DFT results

Calculations on Ti12NiAl3 (P4/mmm) with HSE06 hybrid DFT yield a density of states within about 0.4 eV of the Fermi level of 0.849 states/eV per atom.

With GGA-PBEsol, we obtain for a neutral Lu vacancy in Ra2LuMoO6 (Fm-3m) (40-atom cell) a density of states within about 0.4 eV of the Fermi level of 0.141 states/eV per atom.

Calculations on Cu substituting for Rh (site 2 of 2) in tetragonal La8Rh5Ag (I-4) (substituted fraction x = 1/10) with r²SCAN+SOC yield a density of states within about 0.4 eV of the Fermi level of 0.709 states/eV per atom.

With HSE03, we obtain for a neutral Sb-on-Bi antisite defect in monoclinic BaZnBiSb (C2/m) (32-atom host supercell) a density of states within about 0.4 eV of the Fermi level of 0.173 states/eV per atom.

With rVV10, we obtain for S substituting for Te (3-fold site) in hexagonal Sb2Te (substituted fraction x = 1/12) (remark: doubtful) a density of states within about 0.4 eV of the Fermi level of 0.169 states/eV per atom.

Calculations on Rh substituting for Ge in cubic Mn2CoGe (F-43m) (substituted fraction x = 1/8) with GGA-PBEsol (remark: doubtful) yield a density of states within about 0.4 eV of the Fermi level of 0.897 states/eV per atom, a spin polarisation near the Fermi level of 35.26 %, a net spin moment of the cell of 19.3 μB and a largest spin moment on one atom of 2.735 μB.

With HSE06 hybrid DFT, we obtain for a neutral vacancy on the La sublattice in tetragonal La6YS8 (I4/mmm) (30-atom host supercell) (remark: doubtful) a density of states within about 0.4 eV of the Fermi level of 0.294 states/eV per atom.

Calculations on monoclinic HfSnS3Te (Cm) with HISS yield a density of states within about 0.4 eV of the Fermi level of 0.023 states/eV per atom.

With rev-vdW-DF2, we obtain for monoclinic Y3Pt4Ge4 (C2/m) a density of states within about 0.4 eV of the Fermi level of 0.404 states/eV per atom.

Calculations on Pb substituting for Ta (13-fold site) in tetragonal Ta2Se (P4/nmm) (substituted fraction x = 1/16) with r²SCAN+rVV10 yield a density of states within about 0.4 eV of the Fermi level of 0.453 states/eV per atom.

Calculations on Bi substituting for Ge in hexagonal La3PdGa3Ge2 (P-62m) (25% Bi doping) with WC yield a density of states within about 0.4 eV of the Fermi level of 0.490 states/eV per atom.

With HSE06 hybrid DFT, we obtain for Cd substituting for Ir in L12 TiIr3 (Pm-3m) (1 in 24) a density of states within about 0.4 eV of the Fermi level of 0.474 states/eV per atom.

Calculations on a neutral vacancy on the Al sublattice (site 1 of 9) in monoclinic Pt4NiCuAl9 (Cm) (45-atom host supercell) with HSEsol yield a density of states within about 0.4 eV of the Fermi level of 0.359 states/eV per atom.

Calculations on Hf2PtSi3 (Fmmm) with HSE06 hybrid DFT yield a density of states within about 0.4 eV of the Fermi level of 0.227 states/eV per atom.

With HSE06 hybrid DFT, we obtain for In substituting for Sb in PdPt2Sb2 (R-3m) (1 in 14) a density of states within about 0.4 eV of the Fermi level of 0.310 states/eV per atom.

Calculations on tetragonal UOTe (P4/nmm) with OFR2 (remark: doubtful) yield a density of states within about 0.4 eV of the Fermi level of 1.140 states/eV per atom and a spin polarisation near the Fermi level of 92.77 %.